Computed values

Sn4C3Ge [Amm2, #38]
functional: PET-MAD-S 1.6 (machine-learned potential)
frequency of the lowest Γ-point optical mode (negative values denote imaginary frequencies): 54.25 cm⁻¹